DFT results

## monoclinic aluminium niobate(001) surface, 12.3 Å slab
PBEsol results
VBM depth below vacuum: 6.91 eV